Calculated properties

| compound | symmetry | case | method | remark | result |
|---|---|---|---|---|---|
| orthorhombic In2Ga3As3Sb2 | #44 | (100) surface plane, 8.5 Å thick layer | PBEsol | - | calculated band gap 0.73 eV |
| monoclinic NbW4 | #12 | - | HSE06 | - | DOS within ~0.2 eV of EF 0.317 states/eV per atom |
| monoclinic Pt2Ni2Cu5Al | #5 | - | PBEsol | - | incompressibility 198 GPa |
| Y4CoPd | C2/c | (001) surface, 10.2 Å film | PBEsol | - | WF 3.03 eV |
| Cs4ClI3 | Cmmm | K substituting for Cs (next to 1 Cl and 5 I), 1 in 16 | HSE06 | - | calculated largest gap near EF 4.795 eV; calculated HOMO-LUMO gap 4.795 eV |
| tetragonal Ir2Ni3Cu3Al8 | #99 | - | r2SCAN | - | lattice parameter a 4.137 angstrom; c-axis lattice parameter 11.86 angstrom |
| Ta6NbN7 | Pm | Ti substituting for Ta (site 2 of 3), 1 in 12 | PET-MAD-S 1.6 (machine-learned potential) | - | energy of substitution -1.50 eV |
| tetragonal Mg4FeRh5 | #123 | - | HSE06 | doubtful: it includes the strain energy of another functional's geometry | E_f -0.62 eV/atom |
| tetragonal MgHg2Zn2Te5 | #119 | Au_Mg, site fraction 1/5 | PBEsol | - | energy of substitution 2.16 eV |
| K3BiO4 | P-1 | (010) surface, 12.3 Å film | LDA | - | CBM depth below vacuum 3.83 eV |
| Zr8C2SO | C2/m | - | LDA | - | calculated band gap 0.00 eV |
| triclinic ordered In0.75Ga0.25Se | #2 | - | r2SCAN0 | - | calculated largest gap near EF 1.639 eV; calculated HOMO-LUMO gap 1.639 eV |
| tetragonal Ba2IrPt3Ge4 | #115 | Pt_i[0], 30 atoms per supercell | r2SCAN | - | DOS within ~0.4 eV of EF 0.452 states/eV per atom |
| monoclinic Ag2In6Sn | #8 | Sn_In[0] (site 6 of 6), relative to the pure elements, supercell of 27 atoms | LDA | doubtful: it includes the strain energy of another functional's geometry | formation enthalpy 0.14 eV |
| wurtzite indium arsenide | - | Ca_In, site fraction 1/18 | r2SCAN | - | lattice parameter a 4.328 angstrom; c-axis lattice parameter 7.112 angstrom; average nearest-neighbor distance at the 4-coordinate dopant site 2.807 angstrom; volumetric strain based on volume per atom 1.278 % |
| orthorhombic YScAg4 | #65 | - | r2SCAN | - | DOS within ~0.2 eV of EF 0.388 states/eV per atom |
| triclinic Sn2Si5C2Ge5 | #1 | Ge_Si[0] (site 3 of 5), relative to the pure elements, supercell of 28 atoms | r2SCAN | - | formation enthalpy 0.29 eV |
| rhombohedral Rh3Al4 | #166 | V_Al[0] (13-fold site), 28-atom host supercell, Rh-rich regime | r2SCAN+SOC | doubtful: it includes the strain energy of another functional's geometry | formation enthalpy 1.63 eV |
| tetragonal Mg4Sc3Ag | #123 | Hf_Sc (14-fold site), site fraction 1/12 | HSE06 | - | energy of substitution 0.61 eV |
| SnGe3 | C2 | (100) surface, 4.2 Å film, hydrogen-capped | HISS | doubtful: this k-mesh is coarse for a metal | CBM depth below vacuum 2.81 eV |
| tetragonal SrCo2GeP | #107 | Co_i[0], relative to the pure elements, supercell of 25 atoms | PET-OMat-S (machine-learned potential) | - | formation enthalpy 1.53 eV |
| ZrGe2O6 | - | (10-11)-oriented film, slab thickness of about 12 Å, indexed in the ordered cell, O atoms nearest the surface replaced with S | HSE06 | - | calculated Eg (direct) 3.901 eV |
| monoclinic Y4N2Br5Cl | #8 | - | SevenNet-l3i5+D3(BJ) (machine-learned potential) | - | speed of sound (shear waves, polycrystal) 1.844 km s⁻¹; θD from elastic constants 209.5 K |
| rhombohedral RhAl3S6 | #148 | (11-20) surface plane, 6.0 Å thick layer | PBEsol | - | calculated Eg (direct) 0.547 eV |
| tetragonal Ni4Cu | #87 | (110) surface plane, 3.9 Å thick layer | HSE06 | doubtful: the cells may be in different spin or electronic states, so their differences needn't come from the stated change | DOS within ~0.2 eV of EF 0.237 states/eV per atom; spin polarisation in the vicinity of the Fermi level -12.93 %; maximum site-projected spin moment 1.025 Bohr magnetons |
| tetragonal HfPd2Cu | #123 | - | HSE06 | doubtful: it includes the strain energy of another functional's geometry | E_f -0.70 eV/atom |
| tetragonal V7Pd | #139 | Au_Pd, site fraction 1/4 | PBEsol | - | DOS within ~0.4 eV of EF 1.034 states/eV per atom |
| monoclinic Rh5Sn | #12 | - | PET-OMat-S (machine-learned potential) | - | shear modulus (VRH average) 92.07 GPa; Young's modulus (Voigt–Reuss–Hill average) 241.5 GPa; Poisson's ratio νH in the Hill approximation 0.311; polycrystalline longitudinal elastic wave velocity vl 5.367 km s⁻¹; speed of sound (shear waves, polycrystal) 2.809 km s⁻¹; θD from elastic constants 379.2 K |
| Cd2ZnSe3 | Cmc21 | (110) surface, 8.2 Å film | PBEsol+D3 | - | VBM depth below vacuum 5.86 eV |
| hexagonal Pt2Sn3 | #194 | Ni_Sn (10-fold site), 16.7% Ni doping | HSE12s | - | DOS within ~0.4 eV of EF 0.273 states/eV per atom; spin polarisation in the vicinity of the Fermi level -0.60 %; cell spin magnetic moment 1.048 Bohr magnetons; maximum site-projected spin moment 1.033 Bohr magnetons |
| CrMnCoSi | F-43m | - | TASK | - | DOS within ~0.2 eV of EF 0.260 states/eV per atom; mean magnitude of the group velocity on the Fermi surface 5.168 10⁵ m/s; spin polarisation in the vicinity of the Fermi level 99.70 %; maximum site-projected spin moment 3.581 Bohr magnetons |
| monoclinic ordered Si0.5Ge0.5 | #11 | (010) surface plane, hydrogen-terminated film, 7.8 Å thick | HSE06 | - | slab thickness between the outermost non-H nuclei 5.977 angstrom; shortest distance between non-H atoms 2.347 angstrom |